Simulation summary

BaMgSe2 (P6_3/mmc, #194) by HSE12+SOC → lowest optical-branch frequency at the BZ center (negative for an imaginary mode) 47.28 cm-1